Simulation summary

| Formula | Case | Theory | Remark | Result |
|---|---|---|---|---|
| gaseous SnCl(OH) | name: chloro(hydroxo)tin | CCSD(T)//ωB97X-D3(BJ) | not checked against measurements | vertical ionisation energy (VIE) 10.32 eV; adiabatic ionization energy 9.85 eV; EA_vert 0.83 eV; adiabatic electron affinity EA_ad 1.05 eV; VDE (anion) 1.20 eV |
| gaseous ZnCp | name: (cyclopentadienyl)zinc | ωB97M-V//ωB97X-D3(BJ) | not checked against measurements | vertical ionisation energy (VIE) 7.82 eV; adiabatic ionization energy 7.47 eV; EA_vert 1.21 eV; adiabatic electron affinity EA_ad 1.81 eV; VDE (anion) 2.75 eV |
| gaseous Ga(NCO) | name: (isocyanato)gallium | r2SCAN-D4//ωB97X-D3(BJ) | not checked against measurements | vertical ionisation energy (VIE) 10.21 eV; adiabatic ionization energy 9.68 eV; EA_vert 0.35 eV; adiabatic electron affinity EA_ad 0.43 eV; VDE (anion) 0.57 eV |
| gaseous Bi(OH)2 | name: dihydroxobismuth | B2GP-PLYP-D3(BJ)//ωB97X-D3(BJ) | not checked against measurements | vertical ionisation energy (VIE) 7.82 eV; adiabatic ionization energy 7.45 eV; EA_vert 1.00 eV; adiabatic electron affinity EA_ad 1.30 eV; VDE (anion) 1.43 eV |
| gaseous SeH(NMe2) | name: (dimethylamido)hydridoselenium | B2GP-PLYP-D3(BJ)//ωB97X-D3(BJ) | not checked against measurements | vertical ionisation energy (VIE) 8.97 eV; adiabatic ionization energy 7.65 eV; adiabatic EA (anion relaxes to weakly associated fragments) 0.40 eV; vertical detachment energy of the anion (weakly bound fragments) 2.45 eV |
| gaseous ReO(OH) | name: hydroxooxorhenium | B2GP-PLYP-D3(BJ)//ωB97X-D3(BJ) | not checked against measurements | vertical ionisation energy (VIE) 8.48 eV; adiabatic ionization energy 8.41 eV; EA_vert 1.49 eV; adiabatic electron affinity EA_ad 1.74 eV; VDE (anion) 1.96 eV |
| gaseous CF3Br | name: bromotrifluoromethane | ωB97M-V//ωB97X-D3(BJ) | - | vertical ionisation energy (VIE) 11.71 eV |
| gaseous SiH2ClI | name: chloroiodosilane | ωB97M-V//ωB97X-D3(BJ) | - | vertical ionisation energy (VIE) 9.90 eV; adiabatic ionization energy 9.65 eV |
| gaseous HfI2 | name: hafnium diiodide | ωB97M-V//ωB97X-D3(BJ) | not checked against measurements; spin-contaminated | vertical ionisation energy (VIE) 7.87 eV; adiabatic ionization energy 7.43 eV; adiabatic electron affinity EA_ad 1.47 eV |
| gaseous SiMe2Cl2 | name: dichlorodimethylsilane | CCSD(T)//ωB97X-D3(BJ) | not checked against measurements | vertical ionisation energy (VIE) 11.03 eV; adiabatic ionization energy 10.31 eV |
| gaseous SiH2(AsH3) | name: (arsine)dihydridosilicon | ωB97M-V//ωB97X-D3(BJ) | not checked against measurements | vertical ionisation energy (VIE) 8.09 eV; adiabatic ionisation energy to the rearranged cation 7.10 eV |
| gaseous In(OMe)2 | name: dimethoxoindium | CCSD(T)//ωB97X-D3(BJ) | not checked against measurements | vertical ionisation energy (VIE) 8.10 eV; adiabatic ionization energy 7.40 eV; EA_vert 2.07 eV; adiabatic electron affinity EA_ad 2.63 eV; VDE (anion) 3.00 eV |
| gaseous RuF(CO)4 | name: tetracarbonylfluororuthenium | B2GP-PLYP-D3(BJ)//ωB97X-D3(BJ) | not checked against measurements | vertical ionisation energy (VIE) 8.08 eV; adiabatic ionization energy 7.67 eV; EA_vert 2.28 eV; adiabatic electron affinity EA_ad 2.92 eV; VDE (anion) 3.94 eV |
| gaseous TaF5(NH3) | name: amminepentafluorotantalum | r2SCAN-D4//ωB97X-D3(BJ) | not checked against measurements | vertical ionisation energy (VIE) 12.56 eV; adiabatic IP (cation fragments into a weakly bound complex) 10.49 eV; adiabatic electron affinity EA_ad 0.20 eV; VDE (anion) 1.02 eV |
| gaseous OsMe3 | name: trimethylosmium | r2SCAN-D4//ωB97X-D3(BJ) | not checked against measurements | vertical ionisation energy (VIE) 7.04 eV; adiabatic ionization energy 6.96 eV; EA_vert 0.66 eV; adiabatic electron affinity EA_ad 0.73 eV; VDE (anion) 0.71 eV |
| gaseous Si2H6 | name: disilane | ωB97M-V//ωB97X-D3(BJ) | - | vertical ionisation energy (VIE) 10.63 eV; adiabatic ionization energy 9.58 eV |
| gaseous SiH3(Me-amd) | name: (N,N'-dimethylacetamidinato)silane | CCSD(T)//ωB97X-D3(BJ) | not checked against measurements | vertical ionisation energy (VIE) 8.29 eV; adiabatic ionisation energy to the rearranged cation 7.33 eV |
| gaseous GeMe3(CF3) | name: trimethyl(trifluoromethyl)germane | PBE0-D3(BJ)//ωB97X-D3(BJ) | not checked against measurements | vertical ionisation energy (VIE) 10.50 eV; adiabatic ionization energy 9.23 eV |
| gaseous Mo(C2H4) | name: (ethylene)molybdenum | CCSD(T)//ωB97X-D3(BJ) | not checked against measurements | vertical ionisation energy (VIE) 7.02 eV; adiabatic ionization energy 6.43 eV; EA_vert 0.57 eV |
| gaseous PH2(OiPr) | name: isopropoxyphosphine | ωB97M-V//ωB97X-D3(BJ) | not checked against measurements | vertical ionisation energy (VIE) 9.74 eV; adiabatic ionization energy 8.60 eV |
| gaseous AlMe(nPr) | name: methyl(propyl)aluminium | CCSD(T)//ωB97X-D3(BJ) | not checked against measurements | vertical ionisation energy (VIE) 6.81 eV; EA_vert 0.67 eV; adiabatic electron affinity EA_ad 1.07 eV; VDE (anion) 1.27 eV |
| gaseous Mo(NMe2)2 | name: bis(dimethylamido)molybdenum | ωB97M-V//ωB97X-D3(BJ) | not checked against measurements | vertical ionisation energy (VIE) 6.53 eV; adiabatic ionization energy 5.84 eV; EA_vert 0.45 eV; adiabatic electron affinity EA_ad 0.59 eV; VDE (anion) 0.61 eV |
| gaseous GeHF2 | name: difluorogermyl radical | B2GP-PLYP-D3(BJ)//ωB97X-D3(BJ) | not checked against measurements | vertical ionisation energy (VIE) 10.21 eV; adiabatic ionization energy 8.95 eV; EA_vert 1.90 eV; adiabatic electron affinity EA_ad 2.58 eV; VDE (anion) 3.06 eV |
| gaseous AlMe2(OiPr) | name: isopropoxodimethylaluminium (DMAI) | CCSD(T)//ωB97X-D3(BJ) | not checked against measurements | vertical ionisation energy (VIE) 9.87 eV; adiabatic ionization energy 9.02 eV |